* chromium disulfide (CrS2) (R3m, No. 160), ultrathin sheet, 1 monolayer: HSE06+D3 computed band gap 1.5 eV
* CaRhBi (100) (Pnma, No. 62), film thickness 10.9 Å: HSEsol computed band gap 0.0 eV
* SrCaAg2As2 (11-20) (P-3m1, No. 164), film thickness 11.1 Å: HISS computed band gap 0.8 eV
* rhodium (Rh), (001)-cut slab, approximately 9 Å thick: r2SCAN computed band gap 0.0 eV